Calculated properties

Q: What does r2SCAN give for BaCa6O(PO4)4 (R-3m)?
A: The P–O nearest-neighbor distance is 1.53 Å, the Ca–O nearest-neighbor distance is 2.36 Å and the Ba–O nearest-neighbor distance is 2.82 Å.